First-principles data

Within r²SCAN, Y2Ni2Sn (Immm) is found to have a field gradient Vzz (Sn) of 2.19 ×10²¹ V/m² and a field gradient's asymmetry (Sn) of 0.61.
Within r²SCAN+rVV10, C21H15N3O (P-1) is found to have a field gradient Vzz (O) of 17.2 ×10²¹ V/m², a field gradient's asymmetry (O) of 0.71, a quadrupole coupling size (O) of 10.6 MHz and a highest NQR line (O) of 2.95 MHz.
YAgTeS (R-3m) was studied in r²SCAN+rVV10, where its field gradient Vzz (S) equals -1.17 ×10²¹ V/m², its field gradient's asymmetry (S) equals 0.00, its quadrupole coupling size (S) equals 1.96 MHz and its highest NQR line (S) equals 0.978 MHz.
Within r²SCAN, Zr6AgIn (Pm-3) is found to have a field gradient Vzz (Zr) of 10.9 ×10²¹ V/m², a field gradient's asymmetry (Zr) of 0.23, a quadrupole coupling size (Zr) of 46.5 MHz, a highest NQR line (Zr) of 13.8 MHz, a field gradient Vzz (Ag) of 0.00 ×10²¹ V/m² and a field gradient Vzz (In) of 0.00 ×10²¹ V/m².
Within r²SCAN, Mg4Rh3Ag (I4/mmm) is found to have a field gradient Vzz (Mg) of -0.40 ×10²¹ V/m², a field gradient's asymmetry (Mg) of 0.43, a quadrupole coupling size (Mg) of 1.90 MHz, a highest NQR line (Mg) of 0.552 MHz, a field gradient Vzz (Ag) of -1.15 ×10²¹ V/m² and a field gradient's asymmetry (Ag) of 0.00.
Within r²SCAN, Zr4AuAs (P4/mcc) is found to have a field gradient Vzz (Zr) of 4.44 ×10²¹ V/m², a field gradient's asymmetry (Zr) of 0.03, a quadrupole coupling size (Zr) of 18.9 MHz, a highest NQR line (Zr) of 5.67 MHz, a field gradient Vzz (As) of 17.6 ×10²¹ V/m² and a field gradient's asymmetry (As) of 0.00.
Within r²SCAN+rVV10, HfS3 (Cmcm) is found to have a field gradient Vzz (Hf) of -2.52 ×10²¹ V/m², a field gradient's asymmetry (Hf) of 0.27, a quadrupole coupling size (Hf) of 205 MHz and a highest NQR line (Hf) of 43.6 MHz.
Within r²SCAN, Y2AgO4 (I4/mmm) is found to have a field gradient Vzz (Y) of 5.78 ×10²¹ V/m², a field gradient's asymmetry (Y) of 0.00, a field gradient Vzz (Ag) of 16.1 ×10²¹ V/m² and a field gradient's asymmetry (Ag) of 0.00.